Calculated properties

* gaseous Hf(OMe)4(SMe2), name: (dimethyl sulfide)tetramethoxohafnium: ωB97X-D3(BJ) largest oxygen–hafnium–sulfur bond angle 177 °